compound & space group & functional & formation energy [eV per atom] \\
\hline
SnPtYLi & F-43m & r2SCAN-L & -0.91 \\
HfZrGe & P4/nmm & BEEF-vdW & -0.54 \\